First-principles data

crystal, system, method, remark, "E_removal (neutral SiF to infinite separation, unrelaxed) [eV]"
H-terminated Si(111) (initially one H per surface Si) with 7.8 H atoms per nm² replaced by F, "recoil ejection of SiF from the surface, SiF recoiling as a unit along the outward normal, bound to the surface by 3 Si–Si bonds, its Si initially 1.61 Å below the uppermost atom, 1.15 nm² supercell at 0 K", r2SCAN, this method missed its lab check on differences between elements' cohesive energies, 6.08